DFT results

Q: What does r²SCAN+rVV10 give for Sc$_3$CoAl$_3$Sn$_2$ in P$\bar{6}$2m?
A: The cell volume per atom is 18.8 Å³/atom.

Task: estimate the r2SCAN meta-GGA result for TaCu$_2$Al in P4/mmm.
Answer: cell volume per atom 13.8 Å³/atom